Computed values

* Ti4PAsBi2 (P2/m): PBEsol atomic volume 19.1 Å^3/atom
* CaLa2SnO6 (R3): r2SCAN theoretical band gap 4.60 eV
* tetragonal NaLiIn2Se4 (I-4): LDA theoretical smallest valence-to-conduction band gap at the same k-point 1.504 eV
* orthorhombic BaMgCdSb2 (F222): LDA (remark: doubtful: it includes the strain energy of another functional's geometry) mixing energy relative to BaMg2Sb2 and BaCd2Sb2 in the I4/mmm structure -17.29 meV per atom
* orthorhombic Sc3TaN4 (Cmmm): PBEsol bulk elastic modulus 249 GPa
* trigonal Sn2WS5Se (P3m1): r2SCAN (remark: doubtful: it includes the strain energy of another functional's geometry) formation energy -0.43 eV atom⁻¹
* orthorhombic RhAl2 (Cmcm): r2SCAN formation energy -0.81 eV atom⁻¹
* rhombohedral NaLaSe2 (R-3m): LDA formation energy -1.73 eV atom⁻¹
* tetragonal YRu2GeAs (I4mm): HSE03 near-Fermi-level density of states (DOS, window half-width ≈ 0.2 eV) 0.297 states/eV per atom, polycrystalline shear modulus in the Voigt-Reuss-Hill approximation 84.90 GPa, Hill-averaged Young's modulus 215.5 GPa, second-order elastic constant C11 281.0 GPa, second-order elastic constant C12 107.6 GPa, second-order elastic constant C13 94.11 GPa
* orthorhombic TaW3Ru2 (Cmmm), fixed TaW3Ag2 cell: HISS theoretical band gap 0.00 eV
* HfNb2MoO6 (R3), on the lattice of HfV2MoO6: HSE06 (remark: doubtful: the cells may be in different spin or electronic states, so their differences needn't come from the stated change) near-Fermi-level density of states (DOS, window half-width ≈ 0.2 eV) 0.217 states/eV per atom
* orthorhombic CsAuPbTe2 (Cmme): r2SCAN me* 0.46 m₀
* chalcopyrite CdSiP2: MS-B86bl formation energy -0.20 eV atom⁻¹ [experiment: formation enthalpy = -108.8 kJ/mol]
* rhombohedral Sc4SSe3Te2 (R3m): r2SCAN+D3(BJ) formation energy -1.79 eV atom⁻¹
* trigonal Sc6O (P-31m), P = 2 GPa: PBEsol (remark: without LO-TO splitting) highest optical phonon frequency at Γ 393 1/cm
* NbNiCuAl (P-6m2): PBEsol softest optical mode frequency at q = 0 (negative if unstable) 124.9 1/cm, phonon-induced electrical resistivity parallel to the basal plane at 300 K 52.73 uOhm cm, c-axis electron-phonon resistivity at 300 K 60.59 uOhm cm, electron-phonon interaction constant lambda 0.301, electron mean free path at 300 K 4.799 nm
* tetragonal NaCd2InSe4 (I-42m): HSE06 theoretical band gap 1.89 eV
* rhombohedral V2IrC (R3m), uniaxial [11-20] strain of -0.5%: r2SCAN softest optical mode frequency at q = 0 (negative if unstable) 118.5 1/cm
* trigonal B6P2AsSb3 (P3m1): HSE06 theoretical smallest valence-to-conduction band gap at the same k-point 1.178 eV
* orthorhombic Ba3SrPt4Ni4 (Pmm2): r2SCAN atomic volume 19.3 Å^3/atom
* tetragonal ZnAl2Se4 (I-42m), (110) in-plane biaxial strain of -1%: PET-MAD-S 1.6+D3(BJ) (machine-learned potential) (remark: without LO-TO splitting) highest optical phonon frequency at Γ 420 1/cm
* trigonal Y2Pt3NiAl2 (P3m1): PET-OMat-S (machine-learned potential) second-order elastic constant C44 43.62 GPa, ν_VRH 0.323, polycrystalline P-wave velocity 4.200 km s⁻¹, shear sound speed (polycrystalline) 2.147 km s⁻¹, Debye temperature ΘD from the average sound velocity 271.1 K
* monoclinic Cd5HgSe2Te4 (C2): r2SCAN+D3(BJ)-ATM me* 0.07 m₀
* monoclinic W2Nb2S4TeSe3 (Pm): HSE06 (remark: doubtful: it includes the strain energy of another functional's geometry) formation energy -0.82 eV atom⁻¹
* triclinic Be2Zn3CdSe4Te2 (P1): HSE06 theoretical smallest valence-to-conduction band gap at the same k-point 2.423 eV
* hexagonal KLiSe (P-6m2): PBEsol formation energy -1.14 eV atom⁻¹
* orthorhombic Sr3Sn2O7 (Cmmm): PBEsol me* 0.28 m₀
* CaCdGe (P4/nmm), on the lattice of CaMgGe: HSE06 near-Fermi-level density of states (DOS, window half-width ≈ 0.2 eV) 0.135 states/eV per atom
* hexagonal TiNiAl (P63/mmc): MACE-MPA-0 (machine-learned potential) (remark: without LO-TO splitting) highest optical phonon frequency at Γ 320 1/cm
* tetragonal Sr2CrO2Cl2 (I4/mmm): PBEsol (remark: not the ground state) bulk elastic modulus 67 GPa
* cubic NbRuAs (F-43m): r2SCAN softest optical mode frequency at q = 0 (negative if unstable) 201.4 1/cm, mean high-frequency relative permittivity 19.93, orientation-averaged phonon thermal conductivity at 300 K 38.10 W/mK, κl,avg (300 K, no isotope scattering) 40.15 W/mK, long-wavelength index of refraction (isotropic average) 4.464, optical birefringence (extraordinary minus ordinary) 0.000
* orthorhombic Cu2SnS2Te (Imm2), P = 12 GPa: LDA atomic volume 18.9 Å^3/atom